Simulation summary

orthorhombic CrN$_2$W in Pmm2, shear strain of +1.5% between the [010] and [001] directions / PBE (remark: doubtful) / mean distance to the nearest neighbour 2.108 Å / shortest distance from N to its first shell of neighbours 2.088 Å / longest distance from N to its first shell of neighbours 2.151 Å
hexagonal B$_4$CrMo in P6/mmm, ε = +2.25% along [1$\bar{1}$00], all other strain components zero / PBE / mean distance to the nearest neighbour 1.957 Å / shortest distance from Cr to its first shell of neighbours 2.302 Å / longest distance from Cr to its first shell of neighbours 2.327 Å
delta-AuSn, ε = +2% along [11$\bar{2}$0], all other strain components zero / r2SCAN / mean distance to the nearest neighbour 2.849 Å / shortest distance from Au to its first shell of neighbours 2.800 Å / longest distance from Au to its first shell of neighbours 2.904 Å
Chevrel-phase Mo$_6$S$_8$Sn, ε = +1.6% along [0001], all other strain components zero / PBEsol / mean distance to the nearest neighbour 2.426 Å / shortest distance from Mo to its first shell of neighbours 2.385 Å / longest distance from Mo to its first shell of neighbours 2.759 Å
rhombohedral Ag$_4$InMg$_3$ in R$\bar{3}$m, +1% biaxial strain in (0001), no Poisson relaxation / r2SCAN / mean distance to the nearest neighbour 2.843 Å / shortest distance from In to its first shell of neighbours 2.914 Å / longest distance from In to its first shell of neighbours 2.923 Å
orthorhombic C$_3$N$_5$Nb$_8$ in Amm2, ε = +2.25% along [010], all other strain components zero / PBEsol / mean distance to the nearest neighbour 2.239 Å / shortest distance from Nb to its first shell of neighbours 2.235 Å / longest distance from Nb to its first shell of neighbours 2.278 Å
rock salt AgCl in Fm$\bar{3}$m, shear strain of +1.5% between the [001] and [110] directions / PBE / mean distance to the nearest neighbour 2.808 Å / shortest distance from Cl to its first shell of neighbours 2.808 Å / longest distance from Cl to its first shell of neighbours 2.808 Å
W3S4Se2, sheet, +1.5% biaxial strain in its plane / PBEsol / mean distance to the nearest neighbour 2.434 Å / height between the outermost atoms 3.268 Å / shortest distance from S to its first shell of neighbours 2.399 Å / longest distance from S to its first shell of neighbours 2.418 Å
trigonal GaHSnSr in P3m1, lattice fixed to that of SrGaGeH / PBE / mean distance to the nearest neighbour 2.127 Å / mean distance from the Sn site to its 3 nearest neighbours 2.581 Å
monoclinic ordered Sn$_{0.25}$Si$_{0.75}$O$_2$ in C2/m, ε = +2% along [010], all other strain components zero / PBE / mean distance to the nearest neighbour 1.836 Å / shortest distance from Sn to its first shell of neighbours 2.039 Å / longest distance from Sn to its first shell of neighbours 2.071 Å
monoclinic GeN$_8$Si$_2$Sn$_3$ in Pm, +2.4% biaxial strain in (001), no Poisson relaxation / PBEsol / mean distance to the nearest neighbour 1.861 Å / shortest distance from Sn to its first shell of neighbours 2.006 Å / longest distance from Sn to its first shell of neighbours 2.122 Å
Cu2WS4, sheet, +2% biaxial strain in its plane / r2SCAN / mean distance to the nearest neighbour 2.262 Å / height between the outermost atoms 2.534 Å / shortest distance from W to its first shell of neighbours 2.233 Å / longest distance from W to its first shell of neighbours 2.233 Å
cubic Ac$_2$GeZn in Fm$\bar{3}$m, lattice fixed to that of Ac$_2$ZnSn / r2SCAN / mean distance to the nearest neighbour 3.479 Å / mean distance from the Ge site to its 8 nearest neighbours 3.479 Å
SnWO5 in Amm2, +2% biaxial strain in the (010) plane, other dimensions held / PBEsol / mean distance to the nearest neighbour 1.918 Å
tetragonal CuGaSe$_2$ in P4/mmm, ε = +3% along [001], all other strain components zero / PBEsol / mean distance to the nearest neighbour 2.617 Å / shortest distance from Cu to its first shell of neighbours 2.617 Å / longest distance from Cu to its first shell of neighbours 2.660 Å
rock-salt InN in Fm-3m, +1.5% biaxial strain in the (001) plane, other dimensions held / PBE / mean distance to the nearest neighbour 2.354 Å / shortest distance from N to its first shell of neighbours 2.354 Å / longest distance from N to its first shell of neighbours 2.389 Å